Relaxed structures from a DFT study of F at the coincidence interface of Mo(110) with two sheets of graphene

They can include metastable forms and reference structures, such as a clean host or a free molecule. Learned potentials proposed many of the starting structures, and made any amorphous part.

A slab (C88Mo96), relaxed in r2SCAN+rVV10 with the first 60 atoms held:
184
Lattice="1.8149 10.2666 0 -9.9819 5.1333 0 0 0 30.06" pbc="T T F"
C -5.473 10.73 9.573
C -4.086 11.024 9.614
C -4.894 8.398 9.722
C -5.863 9.403 9.737
C -6.438 11.729 9.739
C -3.52 8.694 9.757
C -3.122 10.023 9.778
C -3.699 12.345 9.825
C -6.036 13.057 9.795
C -4.665 13.352 9.801
C -5.284 7.086 10
C -2.564 7.698 10.038
C -6.088 4.4 10.061
C -4.325 6.07 10.112
C -2.96 6.374 10.145
C -7.204 9.109 10.107
C -1.772 10.313 10.148
C -7.791 11.437 10.077
C -6.99 14.052 10.092
C -4.173 2.376 10.19
C -4.732 4.732 10.185
C -8.411 5.111 10.191
C -7.046 5.419 10.156
C -6.639 6.76 10.165
C 1.209 7.289 10.248
C -1.184 7.99 10.241
C -8.188 10.099 10.226
C -3.769 3.719 10.337
C -2.386 4.034 10.342
C 0.403 4.657 10.347
C -1.989 5.363 10.343
C -0.193 6.996 10.321
C -8.987 7.451 10.337
C -7.604 7.77 10.289
C -0.783 9.33 10.274
C -1.373 11.651 10.318
C -8.371 13.76 10.276
C -1.795 1.696 10.385
C 0.005 3.324 10.447
C -0.593 5.658 10.414
C -9.383 6.122 10.379
C 0.618 9.624 10.358
C -0.797 0.695 10.466
C -1.396 3.029 10.454
Mo -7.962 4.524 12.526
Mo -5.227 4.489 12.514
Mo -3.43 7.044 12.519
Mo -6.158 7.075 12.505
Mo -7.042 9.609 12.515
Mo -7.939 12.18 12.54
Mo -2.529 12.222 12.537
Mo -1.604 1.899 12.626
Mo -2.489 4.467 12.597
Mo 0.206 4.518 12.61
Mo -8.897 7.095 12.6
Mo -0.707 7.073 12.592
Mo -4.327 9.641 12.594
Mo -1.64 9.649 12.56
Mo 1.114 9.608 12.603
Mo -5.235 12.199 12.588
C -4.551 9.507 6.507
C -4.147 10.838 6.481
C -6.504 11.537 6.524
C -5.128 11.846 6.498
C -3.572 8.502 6.591
C -2.198 8.808 6.617
C -5.926 9.201 6.588
C -1.796 10.139 6.633
C -6.906 10.207 6.594
C -2.774 11.145 6.584
C -7.481 12.543 6.61
C -4.727 13.172 6.618
C -4.19 2.203 6.725
C -5.17 3.209 6.727
C -7.52 3.909 6.713
C 1.129 7.103 6.687
C -3.973 7.177 6.723
C -1.222 7.803 6.708
C -6.324 7.878 6.744
C 0.151 8.11 6.707
C -7.079 13.871 6.693
C -4.77 4.535 6.84
C -7.119 5.234 6.835
C -5.747 5.543 6.837
C 0.729 5.776 6.779
C -2.996 6.173 6.831
C -1.623 6.477 6.812
C -5.345 6.872 6.777
C 0.553 9.438 6.754
C -8.272 9.903 6.764
C -0.427 10.444 6.766
C -8.056 14.875 6.803
C -1.842 1.502 6.895
C -2.823 2.507 6.885
C -3.398 4.844 6.902
C -0.643 5.472 6.885
C -9.47 5.934 6.922
C -8.096 6.242 6.911
C -7.693 7.572 6.878
C -8.672 8.579 6.903
C -0.468 1.807 6.977
C -0.064 3.138 6.995
C -2.42 3.837 6.958
C -1.045 4.144 6.98
Mo -6.164 3.215 14.707
Mo -3.447 3.212 14.74
Mo -7.05 5.778 14.701
Mo -4.333 5.789 14.698
Mo -2.513 8.336 14.732
Mo 0.204 8.344 14.741
Mo -7.935 8.356 14.732
Mo -5.224 8.352 14.702
Mo -8.848 10.924 14.735
Mo -6.142 10.928 14.714
Mo -3.435 10.903 14.724
Mo -0.724 10.903 14.747
Mo -7.06 13.487 14.734
Mo -0.7 3.216 14.78
Mo -9.772 5.779 14.768
Mo -1.611 5.782 14.76
Mo -1.616 1.932 16.972
Mo -7.956 4.494 16.957
Mo -5.246 4.502 16.955
Mo -2.527 4.503 16.963
Mo 0.214 4.497 16.969
Mo -8.859 7.061 16.963
Mo -6.142 7.063 16.954
Mo -3.431 7.068 16.955
Mo -0.698 7.061 16.969
Mo -7.048 9.631 16.96
Mo -4.335 9.632 16.953
Mo -1.615 9.628 16.967
Mo 1.109 9.633 16.971
Mo -7.958 12.2 16.964
Mo -5.238 12.197 16.954
Mo -2.525 12.2 16.964
Mo -6.149 3.217 19.192
Mo -3.429 3.215 19.193
Mo -0.702 3.214 19.19
Mo -9.775 5.781 19.191
Mo -7.053 5.782 19.192
Mo -4.333 5.781 19.191
Mo -1.611 5.781 19.19
Mo -7.957 8.348 19.193
Mo -5.238 8.346 19.191
Mo -2.52 8.348 19.189
Mo 0.205 8.348 19.196
Mo -8.866 10.914 19.196
Mo -6.144 10.914 19.19
Mo -3.428 10.915 19.191
Mo -0.706 10.915 19.197
Mo -7.053 13.48 19.19
Mo -1.61 1.931 21.426
Mo -7.962 4.5 21.426
Mo -5.241 4.498 21.425
Mo -2.518 4.497 21.426
Mo 0.205 4.498 21.425
Mo -8.869 7.066 21.426
Mo -6.146 7.064 21.425
Mo -3.425 7.063 21.425
Mo -0.703 7.065 21.427
Mo -7.053 9.629 21.425
Mo -4.332 9.631 21.424
Mo -1.611 9.632 21.427
Mo 1.113 9.63 21.427
Mo -7.961 12.197 21.427
Mo -5.24 12.198 21.425
Mo -2.519 12.2 21.426
Mo -6.148 3.215 23.556
Mo -3.425 3.216 23.554
Mo -0.702 3.214 23.555
Mo -9.777 5.781 23.554
Mo -7.055 5.78 23.555
Mo -4.331 5.783 23.555
Mo -1.61 5.781 23.554
Mo -7.961 8.347 23.553
Mo -5.239 8.347 23.555
Mo -2.519 8.349 23.555
Mo 0.205 8.348 23.554
Mo -8.869 10.913 23.553
Mo -6.145 10.914 23.554
Mo -3.426 10.915 23.554
Mo -0.703 10.916 23.554
Mo -7.053 13.48 23.555

A slab (C88Mo96), relaxed in r2SCAN+rVV10 with the first 60 atoms held:
184
Lattice="1.8149 10.2666 0 -9.9819 5.1333 0 0 0 30.06" pbc="T T F"
C -5.473 10.73 9.573
C -4.086 11.024 9.614
C -4.894 8.398 9.722
C -5.863 9.403 9.737
C -6.438 11.729 9.739
C -3.52 8.694 9.757
C -3.122 10.023 9.778
C -3.699 12.345 9.825
C -6.036 13.057 9.795
C -4.665 13.352 9.801
C -5.284 7.086 10
C -2.564 7.698 10.038
C -6.088 4.4 10.061
C -4.325 6.07 10.112
C -2.96 6.374 10.145
C -7.204 9.109 10.107
C -1.772 10.313 10.148
C -7.791 11.437 10.077
C -6.99 14.052 10.092
C -4.173 2.376 10.19
C -4.732 4.732 10.185
C -8.411 5.111 10.191
C -7.046 5.419 10.156
C -6.639 6.76 10.165
C 1.209 7.289 10.248
C -1.184 7.99 10.241
C -8.188 10.099 10.226
C -3.769 3.719 10.337
C -2.386 4.034 10.342
C 0.403 4.657 10.347
C -1.989 5.363 10.343
C -0.193 6.996 10.321
C -8.987 7.451 10.337
C -7.604 7.77 10.289
C -0.783 9.33 10.274
C -1.373 11.651 10.318
C -8.371 13.76 10.276
C -1.795 1.696 10.385
C 0.005 3.324 10.447
C -0.593 5.658 10.414
C -9.383 6.122 10.379
C 0.618 9.624 10.358
C -0.797 0.695 10.466
C -1.396 3.029 10.454
Mo -7.962 4.524 12.526
Mo -5.227 4.489 12.514
Mo -3.43 7.044 12.519
Mo -6.158 7.075 12.505
Mo -7.042 9.609 12.515
Mo -7.939 12.18 12.54
Mo -2.529 12.222 12.537
Mo -1.604 1.899 12.626
Mo -2.489 4.467 12.597
Mo 0.206 4.518 12.61
Mo -8.897 7.095 12.6
Mo -0.707 7.073 12.592
Mo -4.327 9.641 12.594
Mo -1.64 9.649 12.56
Mo 1.114 9.608 12.603
Mo -5.235 12.199 12.588
C -4.464 9.705 6.49
C -3.089 10.013 6.53
C -5.445 10.712 6.475
C -5.041 12.043 6.511
C -4.866 8.378 6.595
C -2.112 9.007 6.613
C -6.818 10.405 6.568
C -2.687 11.342 6.605
C -7.796 11.411 6.625
C -3.668 12.348 6.596
C -7.394 12.741 6.619
C -6.02 13.048 6.594
C -5.084 3.405 6.744
C -7.435 4.106 6.72
C -0.163 6.979 6.748
C -3.887 7.374 6.691
C -2.514 7.679 6.681
C -6.238 8.074 6.696
C 0.238 8.307 6.713
C -7.218 9.08 6.696
C -0.741 9.314 6.696
C -8.37 13.746 6.714
C -6.062 4.412 6.77
C -8.411 5.111 6.823
C -5.661 5.741 6.816
C -4.288 6.049 6.811
C 0.816 5.973 6.752
C -6.638 6.749 6.812
C -1.537 6.674 6.789
C -0.34 10.641 6.787
C -1.321 11.646 6.772
C -7.97 15.073 6.813
C -0.783 0.678 6.883
C -2.736 2.705 6.899
C -3.715 3.712 6.87
C 0.416 4.647 6.87
C -3.312 5.042 6.891
C -1.938 5.349 6.9
C -8.009 6.44 6.88
C -8.987 7.447 6.932
C -8.585 8.775 6.854
C -0.38 2.006 6.965
C -1.362 3.012 6.978
C -0.958 4.343 6.954
Mo -6.164 3.215 14.708
Mo -3.447 3.212 14.74
Mo -7.05 5.778 14.701
Mo -4.333 5.789 14.698
Mo -2.513 8.336 14.733
Mo 0.204 8.344 14.741
Mo -7.935 8.355 14.732
Mo -5.224 8.353 14.702
Mo -8.848 10.924 14.735
Mo -6.143 10.929 14.715
Mo -3.435 10.903 14.725
Mo -0.723 10.904 14.748
Mo -7.059 13.488 14.735
Mo -0.7 3.216 14.781
Mo -9.772 5.78 14.768
Mo -1.61 5.783 14.761
Mo -1.616 1.932 16.973
Mo -7.956 4.495 16.958
Mo -5.245 4.502 16.956
Mo -2.526 4.503 16.964
Mo 0.214 4.498 16.97
Mo -8.859 7.061 16.964
Mo -6.141 7.063 16.955
Mo -3.431 7.068 16.956
Mo -0.698 7.061 16.97
Mo -7.048 9.631 16.961
Mo -4.335 9.632 16.954
Mo -1.614 9.628 16.967
Mo 1.109 9.633 16.972
Mo -7.958 12.2 16.965
Mo -5.238 12.198 16.955
Mo -2.525 12.2 16.965
Mo -6.149 3.218 19.193
Mo -3.429 3.216 19.194
Mo -0.702 3.215 19.191
Mo -9.775 5.782 19.192
Mo -7.053 5.782 19.193
Mo -4.333 5.782 19.192
Mo -1.611 5.781 19.191
Mo -7.957 8.348 19.194
Mo -5.238 8.347 19.192
Mo -2.52 8.349 19.19
Mo 0.205 8.348 19.197
Mo -8.866 10.914 19.198
Mo -6.144 10.914 19.191
Mo -3.428 10.916 19.192
Mo -0.706 10.916 19.199
Mo -7.053 13.481 19.191
Mo -1.609 1.931 21.428
Mo -7.962 4.501 21.428
Mo -5.241 4.498 21.427
Mo -2.517 4.497 21.428
Mo 0.205 4.499 21.427
Mo -8.869 7.066 21.428
Mo -6.146 7.065 21.427
Mo -3.425 7.063 21.427
Mo -0.703 7.066 21.429
Mo -7.053 9.63 21.427
Mo -4.332 9.631 21.426
Mo -1.61 9.633 21.428
Mo 1.113 9.631 21.429
Mo -7.961 12.197 21.428
Mo -5.24 12.199 21.426
Mo -2.519 12.2 21.427
Mo -6.147 3.215 23.558
Mo -3.426 3.216 23.555
Mo -0.701 3.214 23.557
Mo -9.777 5.783 23.557
Mo -7.055 5.779 23.557
Mo -4.33 5.783 23.557
Mo -1.61 5.782 23.555
Mo -7.962 8.347 23.556
Mo -5.238 8.347 23.557
Mo -2.518 8.35 23.557
Mo 0.206 8.348 23.556
Mo -8.868 10.913 23.556
Mo -6.146 10.915 23.556
Mo -3.426 10.915 23.556
Mo -0.703 10.916 23.556
Mo -7.053 13.48 23.557
